Computed values

Task: estimate the scalar-relativistic ωB97M-V result for the C + O system (two neutral atoms in free space) (energies in the center-of-mass system, collision at zero impact parameter, lowest state found) (remark: not checked against measurements).
Answer: distance of closest approach at 1000 eV 0.2164 Å and distance of closest approach at 3000 eV 0.1175 Å